SrTiF6 in Fm-3m was studied in r2SCAN+U, scaled to measurement, where its energy of Mn²⁺'s emission from r2SCAN+U equals 2.32 eV.